DFT results

Compound; System; Theory; Remark; Result
*CHCHCHCHCCHCH → *CHCHCCHCHCHC + *H over Rh(100); -; harmonic transition-state theory on r2SCAN+rVV10//rev-vdW-DF2; the same calculation in rev-vdW-DF2 missed its lab check on barriers; "log10(k_1/s⁻¹), forward step, T = 200 °C 9.3; log10(k_1/s⁻¹), forward step, T = 300 °C 10.1; log10(k_1/s⁻¹), forward step, T = 400 °C 10.7; common logarithm of the rate constant of the back reaction in s⁻¹ per site, at 300 °C and unit coverages 6.1"
the reaction SiICH3* → CH3* + SiI* on Si-terminated C49-TiSi2(021) (axes a < c < b); -; harmonic transition-state theory on optB88-vdW//rev-vdW-DF2; the same calculation in rev-vdW-DF2 missed its lab check on barriers; "log10(k_1/s⁻¹), forward step, T = 200 °C -1.2; log10(k_1/s⁻¹), forward step, T = 300 °C 1.3; log10(k_1/s⁻¹), forward step, T = 400 °C 3.0; common logarithm of the rate constant of the back reaction in s⁻¹ per site, at 300 °C and unit coverages -1.7"
the reaction Co(CH2CHCH2)(CO)3* + O* → Co(CO)3* + CH2CHCH2O* on Co(0001); -; harmonic transition-state theory on r2SCAN+rVV10//rev-vdW-DF2; "the same calculation in rev-vdW-DF2 missed its lab check on barriers; a ligand is bound by another atom than usual; its magnetic state may differ from rev-vdW-DF2's; only an estimate, as no saddle converged"; "log10 k_fwd (s⁻¹ per site, unit coverages) at 200 °C -2.2; log10 k_fwd (s⁻¹ per site, unit coverages) at 300 °C 0.5; log10 k_fwd (s⁻¹ per site, unit coverages) at 400 °C 2.4; common logarithm of the rate constant of the back reaction in s⁻¹ per site, at 300 °C and unit coverages 0.3"
reaction SiH3Cl* → SiH3* + Cl* on Si-terminated IrSi(011) (axes b < a < c) precovered with 19.1 Ir per nm²; surface cell area 1.57 nm²; harmonic transition-state theory on RPBE//rev-vdW-DF2; "it may split as it lands; the path may rise further; only an estimate, as no saddle converged; may be too fast, as any rise to the separated fragments isn't counted; a reactant or product has no intact minimum; further bonds break past the saddle"; "log10(k_1/s⁻¹), forward step, T = 200 °C 8.3; log10(k_1/s⁻¹), forward step, T = 300 °C 8.9; log10(k_1/s⁻¹), forward step, T = 400 °C 9.3"